{"compound": "Pb2AlNbO6", "space_group": "Fm-3m", "system": "+2.4% uniaxial strain along [110], other dimensions held", "method": "HSE06", "calculated minimum direct energy gap [eV]": 3.577, "hole effective mass (harmonic mean over directions) [m_0]": 0.422, "strain energy per atom [meV atom⁻¹]": 6.376, "σ (uniaxial, tension positive) [GPa]": 7.395}
{"compound": "Hf3ZrO8", "space_group": "P-4m2", "system": "-3% biaxial strain in the (110) plane", "method": "PBEsol", "strain energy per atom [meV atom⁻¹]": 31.48, "mean biaxial stress (tension positive) [GPa]": -16.23}
{"compound": "Pb4CGe3", "space_group": "#156", "method": "SevenNet-l3i5 (machine-learned potential)", "remark": "doubtful: it relaxed to a cell whose proportions differ from the given one's by over 8%", "formation energy from the elements [eV/atom]": 0.56}
{"compound": "Ag2SiS3", "space_group": "#14", "system": "+3% biaxial strain in the (001) plane", "method": "r²SCAN", "electron effective mass [m_0]": 0.26}
{"compound": "InScO3", "space_group": "#160", "method": "PBEsol", "remark": "without LO-TO splitting", "highest Γ-point phonon frequency [1/cm]": 597}
{"compound": "elemental chlorine (Cl)", "space_group": "#64", "method": "DSH", "calculated minimum direct energy gap [eV]": 6.595}
{"compound": "InTe2", "space_group": "P-3m1", "method": "LDA", "atomic volume [Å^3/atom]": 28.6}
{"compound": "Ba2AgCuTe2F2", "space_group": "#115", "method": "HLE16", "electron effective mass [m_0]": 0.46}
{"compound": "Os3Al", "space_group": "#225", "method": "PET-OMat-S (machine-learned potential)", "atomic volume [Å^3/atom]": 14.4}
{"compound": "tungsten(IV) sulfide (WS2)", "space_group": "#187", "system": "+1.5% biaxial strain in the (0001) plane, other dimensions held", "method": "CHGNet 0.3.0+D3(BJ) (machine-learned potential)", "strain energy per atom [meV atom⁻¹]": 6.176, "mean biaxial stress (tension positive) [GPa]": 3.430}
{"compound": "Ge4Si7C", "space_group": "P3m1", "system": "+1.5% biaxial strain in the (0001) plane", "method": "LDA", "strain energy per atom [meV atom⁻¹]": 5.345, "mean biaxial stress (tension positive) [GPa]": 2.980}
{"compound": "C8H6S2", "space_group": "P21/c", "method": "r2SCAN+D3(BJ)", "remark": "doubtful: the k-points may have missed a band edge, or a crossing of bands", "electron effective mass [m_0]": 2.86}